Relaxed structures from a DFT study of an ordered monolayer of the phosphonic acid C8H19O3P (R-PO(OH)2 → RPO3H* + ½ H2, R = octyl) on bare Ni(111)

They can include metastable forms, forms that only their symmetry keeps from distorting, and reference structures, such as a clean host or a free molecule. Many lattices were held, and may come from another functional. Learned potentials proposed many of the starting structures, and made any amorphous part.

A slab (8 C, 18 H, 16 Ni, 3 O and 1 P atoms, net moment 10.3 μB), relaxed in rev-vdW-DF2 with the first 8 atoms held:
46
Lattice="-4.9006 0 0 0 -4.244 0 0 0 42" pbc="T T F"
Ni -2.45 -2.829 1
Ni 0 -2.829 1
Ni -3.675 -0.707 1
Ni -1.225 -0.707 1
Ni -3.675 -3.537 3.001
Ni -1.225 -3.537 3.001
Ni -2.45 -1.415 3.001
Ni 0 -1.415 3.001
Ni -3.666 -2.136 5.011
Ni -1.239 -2.121 5.036
Ni -0.002 -0.009 5.002
Ni -2.433 -4.239 5.059
Ni -0.008 -2.84 6.963
Ni -3.682 -0.715 6.962
Ni -1.211 -0.711 7.095
Ni -2.49 -2.842 7.153
O -0.791 -0.946 8.987
O -2.602 -2.755 9.155
P -1.796 -1.658 9.908
H -2.865 -4.014 9.972
O -2.819 -0.63 10.541
H -0.433 -3.292 10.946
C -0.897 -2.357 11.312
H -0.065 -1.654 11.503
H -2.568 -3.267 12.371
C -1.719 -2.596 12.588
H -2.153 -1.638 12.929
H -0.411 -4.145 13.361
C -0.874 -3.202 13.714
H -0.031 -2.522 13.952
H -2.513 -4.17 14.748
C -1.681 -3.478 14.986
H -2.159 -2.539 15.329
H -0.354 -0.751 15.782
C -0.847 -4.064 16.128
H -0.025 -3.365 16.382
H -2.479 -0.83 17.132
C -1.666 -0.12 17.385
H -2.171 -3.438 17.724
H -0.302 -1.595 18.185
C -0.839 -0.693 18.538
H -0.054 -4.211 18.823
H -2.468 -1.777 19.504
C -1.685 -1.045 19.762
H -2.19 -0.151 20.165
H -1.074 -1.477 20.57

A slab (8 C, 18 H, 16 Ni, 3 O and 1 P atoms, net moment 10.7 μB), relaxed in rev-vdW-DF2 with the first 8 atoms held:
46
Lattice="-2.4503 4.244 0 -4.9006 0 0 0 0 42" pbc="T T F"
Ni -4.901 1.415 1
Ni -2.45 1.415 1
Ni -6.126 3.537 1
Ni -3.675 3.537 1
Ni -3.675 0.707 3.001
Ni -1.225 0.707 3.001
Ni -4.901 2.829 3.001
Ni -2.45 2.829 3.001
Ni -6.125 2.127 5.017
Ni -3.696 2.114 5.02
Ni -7.344 4.233 5.033
Ni -4.907 4.236 5.008
Ni -2.461 1.432 6.94
Ni -3.67 3.527 6.984
Ni -4.905 1.401 7.06
Ni -6.101 3.55 7.113
O -5.461 1.021 8.907
O -5.863 3.551 9.14
H -3.048 0.905 9.607
P -6.107 2.151 9.717
O -2.778 1.859 9.812
C -5.516 2.085 11.418
H -4.43 2.264 11.376
H -3.046 4.164 11.42
H -5.977 2.921 11.974
C -0.931 0.74 12.081
H -2.027 0.627 12.176
H -4.081 0.674 13.351
C -5.181 0.601 13.457
H -2.802 2.681 13.536
H -5.477 1.458 14.093
C -3.086 3.543 14.17
H -4.186 3.479 14.286
H -6.222 3.473 15.417
C -2.421 3.415 15.539
H -2.494 1.255 15.667
H -0.248 0.043 16.161
C -2.78 2.131 16.282
H -3.88 2.071 16.394
H -5.925 2.065 17.54
C -2.124 2.023 17.659
H -4.683 4.096 17.84
H -2.397 2.909 18.26
C -2.511 0.753 18.412
H -3.6 0.712 18.581
H -2.016 0.695 19.394

A slab (8 C, 18 H, 16 Ni, 3 O and 1 P atoms, net moment 10.7 μB), relaxed in rev-vdW-DF2 with the first 8 atoms held:
46
Lattice="-2.4503 4.244 0 -4.9006 0 0 0 0 42" pbc="T T F"
Ni -4.901 1.415 1
Ni -2.45 1.415 1
Ni -6.126 3.537 1
Ni -3.675 3.537 1
Ni -3.675 0.707 3.001
Ni -1.225 0.707 3.001
Ni -4.901 2.829 3.001
Ni -2.45 2.829 3.001
Ni -4.901 0.007 5.02
Ni -6.12 2.113 5.036
Ni -3.684 2.116 5.011
Ni -4.922 4.238 5.023
Ni -3.69 3.556 6.946
Ni -2.45 1.409 6.989
Ni -4.882 1.431 7.121
Ni -6.134 3.527 7.065
O -6.71 3.145 8.906
O -4.658 1.427 9.155
H -4.288 3.021 9.621
P -4.899 0.026 9.728
O -4.02 3.976 9.829
H -3.215 0.118 11.385
H -1.856 2.028 11.418
C -6.752 4.192 11.429
H -4.753 0.786 11.99
C -2.178 2.847 12.088
H -3.274 2.745 12.188
H -5.322 2.75 13.351
H -1.613 0.522 13.505
C -6.423 2.686 13.46
H -6.708 3.536 14.11
C -1.889 1.376 14.154
H -2.989 1.32 14.268
H -5.027 1.268 15.403
C -1.227 1.214 15.521
H -3.763 3.297 15.604
H -1.5 2.074 16.162
C -4.044 4.161 16.236
H -5.144 4.104 16.35
H -7.187 4.066 17.488
C -3.385 4.024 17.609
H -3.498 1.851 17.751
H -1.203 0.655 18.229
C -3.771 2.741 18.34
H -4.858 2.699 18.517
H -3.27 2.665 19.318

A slab (8 C, 18 H, 20 Ni, 3 O and 1 P atoms, net moment 12.9 μB), relaxed in rev-vdW-DF2 with the first 10 atoms held:
50
Lattice="-6.1257 2.122 0 0 -4.244 0 0 0 42" pbc="T T F"
Ni -2.45 -2.829 1
Ni 0 -2.829 1
Ni -3.675 -0.707 1
Ni -1.225 -0.707 1
Ni -4.901 1.415 1
Ni -1.225 -3.537 3.001
Ni -4.901 -1.415 3.001
Ni -2.45 -1.415 3.001
Ni 0 -1.415 3.001
Ni -3.675 0.707 3.001
Ni -3.666 -2.133 5.021
Ni -1.241 -2.12 5.038
Ni -4.901 -0.006 4.99
Ni -0.007 -0.004 5.008
Ni -2.435 0.007 5.057
Ni -6.113 -0.712 6.972
Ni -3.702 -0.715 6.972
Ni -4.903 1.409 6.981
Ni -2.49 -2.841 7.142
Ni -1.213 -0.705 7.078
O -0.743 -0.961 8.953
O -2.575 -2.765 9.135
P -1.74 -1.684 9.876
H -2.802 0.206 9.985
O -2.737 -0.654 10.546
H -0.262 -3.285 10.693
C -0.816 -2.473 11.199
H -5.328 1.097 11.233
H -1.536 -2.952 11.885
C -5.965 0.556 11.957
H -4.522 -0.999 12.298
H -0.399 -0.802 12.526
C -5.071 -0.253 12.898
H -3.524 -2.991 12.955
H -5.698 -0.82 13.612
C -4.065 0.601 13.668
H -2.475 -0.852 13.75
H -4.601 1.286 14.352
C -3.055 -0.228 14.459
H -1.573 -2.908 14.659
H -3.593 -0.939 15.113
H -0.51 -0.857 15.317
C -2.094 0.605 15.306
H -2.673 -3.038 16.033
C -1.061 -0.24 16.051
H -5.637 -0.834 16.248
H -1.586 -0.956 16.708
C -0.066 -3.671 16.878
H -5.454 -2.204 17.372
H -0.577 -3.091 17.664

A slab (8 C, 18 H, 20 Ni, 3 O and 1 P atoms, net moment 13 μB), relaxed in rev-vdW-DF2 with the first 10 atoms held:
50
Lattice="-6.1257 2.122 0 0 -4.244 0 0 0 42" pbc="T T F"
Ni -2.45 -2.829 1
Ni 0 -2.829 1
Ni -3.675 -0.707 1
Ni -1.225 -0.707 1
Ni -4.901 1.415 1
Ni -1.225 -3.537 3.001
Ni -4.901 -1.415 3.001
Ni -2.45 -1.415 3.001
Ni 0 -1.415 3.001
Ni -3.675 0.707 3.001
Ni -0.002 -4.228 5.028
Ni -3.664 -2.138 5.027
Ni -1.235 -2.123 5.031
Ni -4.902 -0.003 4.999
Ni -2.434 -0.001 5.046
Ni -6.12 -0.698 7.034
Ni -3.7 -0.722 6.972
Ni -1.24 -0.714 7.043
Ni -4.894 1.428 6.985
Ni -2.5 -2.87 7.128
O -0.452 -1.432 8.754
O -2.373 -3.069 9.162
P -1.411 -2.046 9.812
H -2.424 -0.098 9.947
H -5.988 -1.517 10.54
O -2.255 -0.936 10.536
C -0.405 -2.836 11.073
H -4.906 0.727 11.063
H -1.086 -3.329 11.788
C -5.54 0.201 11.8
H -4.103 -1.358 12.161
H -6.093 0.974 12.363
C -4.649 -0.602 12.75
H -3.094 0.896 12.8
H -5.282 -1.158 13.469
C -3.642 0.253 13.515
H -2.064 -1.212 13.612
H -4.176 0.945 14.193
C -2.64 -0.578 14.315
H -1.149 -3.267 14.507
H -3.185 -1.279 14.975
H -0.092 -1.211 15.172
C -1.674 0.253 15.158
H -2.248 -3.382 15.883
C -0.645 -0.595 15.905
H -5.221 -1.189 16.112
H -1.173 -1.311 16.559
C -5.777 -1.907 16.738
H -5.041 1.681 17.231
H -0.165 -3.452 17.524

A slab (8 C, 18 H, 20 Ni, 3 O and 1 P atoms, net moment 12.9 μB), relaxed in rev-vdW-DF2 with the first 10 atoms held:
50
Lattice="-6.1257 2.122 0 0 -4.244 0 0 0 42" pbc="T T F"
Ni -2.45 -2.829 1
Ni 0 -2.829 1
Ni -3.675 -0.707 1
Ni -1.225 -0.707 1
Ni -4.901 1.415 1
Ni -1.225 -3.537 3.001
Ni -4.901 -1.415 3.001
Ni -2.45 -1.415 3.001
Ni 0 -1.415 3.001
Ni -3.675 0.707 3.001
Ni -3.69 -2.126 5.022
Ni -1.22 -2.129 5.005
Ni -2.454 -0.005 4.99
Ni -6.11 -2.115 5.057
Ni -4.916 0.01 5.052
Ni -2.456 -2.834 6.977
Ni -3.663 -0.71 6.985
Ni -1.255 -0.714 6.964
Ni -0.032 -2.835 7.095
Ni -4.875 1.415 7.149
O -0.29 -2.743 9.037
O -4.662 1.229 9.104
H -0.742 -3.925 9.736
P -5.806 0.547 9.863
O -0.864 -0.593 10.219
H -3.816 -1.583 10.941
H -3.124 0.001 11.263
C -5.281 -0.055 11.482
C -3.9 -0.705 11.604
H -6.075 -0.744 11.824
H -5.337 0.825 12.147
H -2.127 -2.598 12.741
H -1.498 -0.973 13.041
C -3.654 -1.095 13.066
H -4.437 -1.809 13.394
C -2.279 -1.69 13.358
H -3.795 -0.198 13.703
H -0.525 -3.501 14.605
C -2.1 -2.031 14.839
H -6.068 0.264 14.9
H -2.877 -2.76 15.143
C -0.723 -2.586 15.198
H -2.292 -1.123 15.444
H -5.079 -2.237 16.477
C -0.571 -2.907 16.686
H -4.527 -0.581 16.811
H -1.344 -3.643 16.979
C -5.311 -1.321 17.046
H -0.782 -1.996 17.277
H -5.231 -1.563 18.117

A slab (8 C, 18 H, 24 Ni, 3 O and 1 P atoms, net moment 15 μB), relaxed in rev-vdW-DF2 with the first 12 atoms held:
54
Lattice="-7.3508 0 0 0 -4.244 0 0 0 42" pbc="T T F"
Ni -4.901 -2.829 1
Ni -2.45 -2.829 1
Ni 0 -2.829 1
Ni -6.126 -0.707 1
Ni -3.675 -0.707 1
Ni -1.225 -0.707 1
Ni -6.126 -3.537 3.001
Ni -3.675 -3.537 3.001
Ni -1.225 -3.537 3.001
Ni -4.901 -1.415 3.001
Ni -2.45 -1.415 3.001
Ni 0 -1.415 3.001
Ni -4.912 -4.242 5.024
Ni -2.448 -4.239 5
Ni -3.679 -2.116 5.001
Ni -1.214 -2.124 5.021
Ni -7.334 -4.232 5.06
Ni -6.141 -2.112 5.051
Ni -4.879 -2.816 6.987
Ni -2.472 -2.821 6.998
Ni -3.658 -0.696 7.001
Ni -1.257 -0.697 6.978
Ni -0.04 -2.82 7.129
Ni -6.098 -0.688 7.117
O -5.808 -0.855 9.04
O -0.198 -2.727 9.094
H -0.616 -3.927 9.848
P -6.883 -1.563 9.876
O -0.684 -0.589 10.344
H -4.668 -3.555 10.613
H -4.055 -1.919 10.895
C -4.715 -2.701 11.312
C -6.149 -2.163 11.41
H -6.836 -2.927 11.82
H -6.183 -1.307 12.107
H -2.638 -0.209 12.059
H -2.111 -2.795 12.359
C -2.774 -3.596 12.744
C -4.222 -3.115 12.702
H -4.882 -3.912 13.099
H -4.341 -2.258 13.395
H -0.774 -1.113 13.575
H -0.214 -3.706 13.882
C -2.342 -3.989 14.159
C -0.902 -0.247 14.253
H -3.023 -0.531 14.541
H -2.473 -3.122 14.836
H -6.252 -2.027 15.081
H -5.681 -0.38 15.44
C -6.399 -1.16 15.747
C -0.486 -0.647 15.67
H -1.179 -1.424 16.044
H -0.609 -4.024 16.345
H -6.132 -1.474 16.768

A slab (8 C, 18 H, 24 Ni, 3 O and 1 P atoms, net moment 15.6 μB), relaxed in rev-vdW-DF2 with the first 12 atoms held:
54
Lattice="-1.2251 6.366 0 -4.9006 0 0 0 0 42" pbc="T T F"
Ni -4.901 1.415 1
Ni -2.45 1.415 1
Ni -3.675 3.537 1
Ni -1.225 3.537 1
Ni -4.901 5.659 1
Ni -2.45 5.659 1
Ni -3.675 0.707 3.001
Ni -1.225 0.707 3.001
Ni -4.901 2.829 3.001
Ni -2.45 2.829 3.001
Ni -3.675 4.951 3.001
Ni -1.225 4.951 3.001
Ni -3.694 2.11 5.021
Ni -1.217 2.109 5.02
Ni -2.452 4.237 4.997
Ni -4.903 4.253 5.025
Ni -3.678 6.354 5.011
Ni -4.889 0.001 5.06
Ni -2.46 1.418 6.956
Ni -3.667 3.519 6.99
Ni -1.237 3.532 6.986
Ni -2.445 5.633 6.983
Ni -4.872 5.629 7.123
Ni -4.929 1.425 7.159
O -5.073 1.279 9.144
O -4.593 5.69 9.053
H -1.772 1.402 9.705
P -3.874 0.559 9.812
O -2.702 1.615 10.037
H -2.53 5.376 10.733
H -1.154 4.323 11.045
C -4.42 0.051 11.45
C -1.692 5.207 11.434
H -4.906 0.929 11.911
H -4.745 6.198 12.05
H -3.99 3.813 12.232
H -2.593 2.807 12.606
C -2.23 4.93 12.839
C -3.143 3.708 12.939
H -2.773 5.826 13.201
H -1.378 4.802 13.536
H -0.528 2.354 13.832
H -4.008 1.371 14.214
C -3.669 3.503 14.362
C -4.566 2.276 14.524
H -4.226 4.408 14.68
H -2.812 3.42 15.058
H -1.937 0.894 15.436
H -1.729 6.293 15.845
C -5.08 2.083 15.952
C -1.061 0.843 16.104
H -0.742 2.984 16.261
H -4.217 2.012 16.641
H -1.431 0.731 17.135

A slab (8 C, 18 H, 24 Ni, 3 O and 1 P atoms, net moment 15 μB), relaxed in rev-vdW-DF2 with the first 12 atoms held:
54
Lattice="-7.3508 0 0 0 -4.244 0 0 0 42" pbc="T T F"
Ni -4.901 -2.829 1
Ni -2.45 -2.829 1
Ni 0 -2.829 1
Ni -6.126 -0.707 1
Ni -3.675 -0.707 1
Ni -1.225 -0.707 1
Ni -6.126 -3.537 3.001
Ni -3.675 -3.537 3.001
Ni -1.225 -3.537 3.001
Ni -4.901 -1.415 3.001
Ni -2.45 -1.415 3.001
Ni 0 -1.415 3.001
Ni -4.908 -4.242 5.024
Ni -2.449 -4.234 5.003
Ni -6.11 -2.117 5.049
Ni -3.674 -2.099 5.03
Ni -1.225 -2.121 5.006
Ni -7.331 -0.007 5.033
Ni -4.924 -2.82 7.016
Ni -2.411 -2.798 7.001
Ni -0.029 -2.838 6.992
Ni -3.656 -0.689 7.024
Ni -1.231 -0.702 6.997
Ni -6.179 -0.737 7.137
O -4.031 -3.59 8.645
O -5.944 -0.953 9.186
P -4.924 -4.195 9.774
H -5.91 -2.23 9.963
H -3.376 -1.59 10.336
O -5.676 -3.059 10.548
H -2.177 -3.592 10.641
C -3.806 -0.758 10.922
C -2.68 -4.119 11.473
H -1.192 -1.433 11.524
H -4.396 -1.208 11.737
H -0.062 -3.502 12.109
H -3.103 -3.347 12.138
C -1.648 -0.712 12.23
H -6.422 -1.456 12.845
C -0.547 -4.124 12.88
H -2.16 -1.318 13.002
H -5.237 -3.536 13.392
H -0.993 -3.427 13.613
C -6.835 -0.732 13.573
H -4.216 -1.485 14.097
C -5.696 -4.16 14.183
H -7.311 -1.345 14.364
H -2.99 -3.572 14.696
C -4.618 -0.775 14.843
H -6.108 -3.452 14.925
C -3.469 -4.217 15.451
H -5.083 -1.402 15.626
H -2.691 -0.635 15.865
H -3.824 -3.563 16.265
